Formula, System, Theory, Remark, Energy of the ZrSe₂ valence-band top with respect to the polar layer's valence-band top [eV], ZrSe₂ VBM with respect to the vacuum level below the polar layer [eV], Conduction band edge difference (ZrSe₂ minus polar layer) [eV], EC of ZrSe₂ relative to E_vac on the polar-layer side of the stack [eV]
monolayer ZrSe2 on a polar monolayer of CuBiP2Se6, "√3×√3 on 1×1 cells, rotated by 30°, the polar layer strained to fit, the polar layer's dipole away from ZrSe2, which lies on its side without the Cu", optB86b-vdW, not checked against measurements, 0.306, -5.266, -0.511, -4.831